Computed values

| Crystal | Symmetry | Functional | Result |
|---|---|---|---|
| In3 Ir1 Sr1 | Pnma | DFT (r2SCAN) | Ir quadrupolar coupling magnitude 69.1 MHz; highest ν_NQR(Ir) 39.7 MHz |
| Cs3K2AuBi2 | R-3m | r2SCAN+rVV10 | Au quadrupolar coupling magnitude 609 MHz; highest ν_NQR(Au) 304 MHz |
| Au1 Cu1 Rh1 Sc1 | Pmmm | DFT (r2SCAN) | Au quadrupolar coupling magnitude 246 MHz; highest ν_NQR(Au) 125 MHz |
| BaIr2Si2 | I4/mmm | DFT (r2SCAN) | Ir quadrupolar coupling magnitude 216 MHz; highest ν_NQR(Ir) 108 MHz |
| Au1 Na1 Se3 U1 | Cmcm | r2SCAN+rVV10 | Au quadrupolar coupling magnitude 121 MHz; highest ν_NQR(Au) 61.7 MHz |
| Au2 Ca8 Ni1 | C2/m | DFT (r2SCAN) | Au quadrupolar coupling magnitude 161 MHz; highest ν_NQR(Au) 80.7 MHz |
| Br6 Hg2 Mg1 | C2/m | r2SCAN+rVV10 | Hg quadrupolar coupling magnitude 353 MHz; highest ν_NQR(Hg) 178 MHz |
| TiIr2Al8 | Immm | DFT (r2SCAN) | Ir quadrupolar coupling magnitude 375 MHz; highest ν_NQR(Ir) 190 MHz |
| Br4 Cl4 Hg2 Pd1 Rb2 | C2/m | r2SCAN+rVV10 | Hg quadrupolar coupling magnitude 449 MHz; highest ν_NQR(Hg) 227 MHz |
| Mg2IrIn | P4/mmm | DFT (r2SCAN) | Ir quadrupolar coupling magnitude 378 MHz; highest ν_NQR(Ir) 189 MHz |
| Al3 Au1 Si2 Zr3 | P-62m | DFT (r2SCAN) | Au quadrupolar coupling magnitude 36.3 MHz; highest ν_NQR(Au) 18.2 MHz |
| Au2 Bi2 K1 Rb3 | Pm | r2SCAN+rVV10 | Au quadrupolar coupling magnitude 586 MHz; highest ν_NQR(Au) 293 MHz |
| Sc2IrPt3Ge4 | P-4m2 | DFT (r2SCAN) | Ir quadrupolar coupling magnitude 89.6 MHz; highest ν_NQR(Ir) 44.8 MHz |
| Co1 Ge1 Ir1 | Pnma | DFT (r2SCAN) | Ir quadrupolar coupling magnitude 149 MHz; highest ν_NQR(Ir) 74.8 MHz |
| Au2 Li1 O4 Pd1 | C2/m | DFT (r2SCAN) | Au quadrupolar coupling magnitude 335 MHz; highest ν_NQR(Au) 169 MHz |
| Ir2 La1 O6 | P-31m | DFT (r2SCAN) | Ir quadrupolar coupling magnitude 106 MHz; highest ν_NQR(Ir) 52.8 MHz |